## Al/Ir-terminated IrAl(110) with one Al atom 4.4 Å below the surface replaced by F
r2SCAN+rVV10 on rescaled rev-vdW-DF2 geometries results
remark: the same calculation in rev-vdW-DF2 missed its lab check on pure metals
F-for-Al substitutional energy with μ(F) = E(HF, gas) − ½E(H2, gas) and μ(Al) = E(solid Al) per atom: 6.18 eV

## bare Ge(100) p(2×2) surface with tilted dimers, O atom (bonded to C, and to Ge of the surface) of intact adsorbed HCOOH, coverage 0.78 per nm²
r2SCAN on r2SCAN+rVV10 geometries results
remark: less sure, as electrons probably drifted into a level that the hole pulls down
QTAIM charge of O in the presence of the core hole, including the hole's charge: -0.71 e
number of electrons gained by the adsorbate on core-hole formation from Bader analysis, which overestimates the charge transfer: 0.30

## O2-substituted 1T-HfS2 single layer, O2 on the S sublattice, free-standing
dielectric-dependent range-separated hybrid r2SCAN results
remark: the same atoms are lower as another defect; one charge is never the lowest in HSE06 (negative U); such values missed their lab check
(+2/+1) double donor level above the valence band: 0.58 eV
(+2/+1) double donor level below the conduction band: 2.47 eV
ε(+2/+1) vs. vacuum: -6.91 eV

## reaction MoO2I2(g) + 3/2 Si2H6(g) → Mo(s) + SiI2(g) + 2 SiO(g) + 9/2 H2(g)
ωB97M-V with measured sublimation enthalpies results
remark: this method missed its lab check
reaction enthalpy at 298 K: 1.18 eV

## Cd-doped wurtzite ZnO with Cd on 4.17% of cation sites, stress-free, one quasi-random Zn46Cd2O48 cell, single domain
hybrid DFT (HSE06) results
remark: the same calculation in r2SCAN+rVV10 missed its lab check
piezoelectric modulus d33: 10.4 pm/V
piezoelectric modulus d31: -5.0 pm/V
piezoelectric modulus d15: -10.6 pm/V
d33,f of a substrate-clamped film along the c axis: 5.50 pm/V

## gas-phase ion-pair formation e⁻ + Mg(NMe2)(OH) → Mg(NMe2)⁺ + OH⁻ + e⁻
PBE0-D3(BJ)//ωB97X-D3(BJ) results
remark: not checked against measurements; a ground state's spin is unsure
thermodynamic threshold energy at 0 K: 9.60 eV

## amorphous In-Ga-Zn oxide (In:Ga:Zn = 2:1:1), O atom (bonded to 1 In, 1 Ga and 1 Zn; 3.79 Å from the defect) at interstitial H (charge -1; as H on metal; nearest metals Ga at 1.8 Å, In at 2.0 Å, Zn at 2.5 Å, In at 3.1 Å and Ga at 3.2 Å)
DFT (r2SCAN) results
remark: not checked against measurements; a learned potential made the glass; usually not the lowest form at this charge; without the cell's charged background, about 0.2 eV higher per unit of positive charge; with the core hole its sign may differ
O 1s binding energy shift in the initial-state approximation, relative to the O mean in the pristine film: -0.28 eV
ΔEB(O 1s, initial state) with respect to the same site in the defect-free cell: 0.01 eV

## gas-phase silylation reaction RuCl4 + SiH4 → Ru(SiH3)Cl3 + HCl
PW6B95-D3(BJ)//ωB97X-D3(BJ) results
remark: not checked against measurements; a ground state's spin is unsure; a species has a lower, rearranged form
ΔH_rxn at 298 K: -40.7 kJ mol⁻¹

## tetragonal (P42/nmc) ZrO2 with Sn on 12.5% of the cation sites, stress-free, one quasi-random Zr28Sn4O64 cell
DFT (r2SCAN) results
remark: the same calculation in r2SCAN+rVV10 missed its lab check; the tetragonal cell is distorted, and is tetragonal only on average; functionals disagree widely
direction-averaged clamped-strain static permittivity: 111.3
lowest principal low-frequency permittivity at constant strain, electronic plus ionic: 17.9
ε2^S (static, ε1^S ≤ ε2^S ≤ ε3^S, principal values): 62.4
largest principal static relative permittivity ε^S: 253.8

## CH4N2O binding to [Ru(H2O)6]³⁺ in water (giving [Ru(CH4N2O)(H2O)5]³⁺ + H2O), ligand, in any protonation state: urea
ωB97M-V/C-PCM//B3LYP-D4 with no outer waters results
remark: the same calculation in ωB97M-V/SMD missed its lab check
log₁₀ K_bind (25 °C): 7.9

## gaseous SbHMe2, name: hydridodimethylantimony
ωB97M-V//ωB97X-D3(BJ) results
remark: not checked against measurements
vertical IP: 8.73 eV
adiabatic ionization energy (AIE): 8.22 eV

## isolated slab with 6 metal-atom layers built from bulk ferroelectric Pca21 HfO2 in the (001) orientation, polar axis c, 1×2 cell, with 2 × (OH⁻ added on the positive face and H⁺ added on the negative face), doped with 1 Al for Hf and 1 F for O per 52 Å² cell, dopants in the middle layers
r2SCAN+rVV10 results
remark: not checked against measurements; sensitive to the arrangement of H; its sign can depend on which middle layer the dopants took
ΔE_vac(doped) − ΔE_vac(undoped) with ΔE_vac taken as positive minus negative polar face: 0.03 eV

## CuAu-ordered GaAlAs2 [P-4m2], interstitial H, an ordered alloy, with the pure elements as reservoirs
rev-vdW-DF2 with HSE06 band edges results
remark: a lower state may be missing; not checked against measurements
formation energy with the Fermi level at midgap: 1.20 eV
stable charge state q at midgap EF: -1 e

## the reaction dmpd* + O* → CH3C(CH)CHC(CH2)CH3* + OH* on Ru(0001), dmpd: 2,4-dimethylpentadienyl
r2SCAN+rVV10//rev-vdW-DF2 results
remark: not checked against measurements
surface reaction energy ΔE, each adsorbate in its own cell: 0.35 eV

## adsorbed SiClN(CH3)2 on Si-terminated TaSi2(10-12)
rev-vdW-DF2 results
net charge of the adsorbed species by Bader analysis: -0.67 e
work function change upon adsorption at one adsorbate per 1.53 nm²: -0.40 eV
maximum harmonic vibrational wavenumber of the adsorbate: 3037 cm⁻¹

## Al-doped rutile TiO2 with 2 Al replacing Ti and 1 O vacancy per 16 formula units, lowest arrangement found, (101) film at -2% biaxial strain, space group P1, the ideal rutile cell's axes
DFT-PBEsol results
remark: not checked against measurements; the rutile cell can't hold a distortion that may lower it; for one orientation of the dopants; the cell is polar, so this may be a frozen ferroelectric's response; undoped rutile TiO2 comes out much too soft; includes local shifts around the defects
ionic polarisation using formal charges: 7.5 μC cm⁻²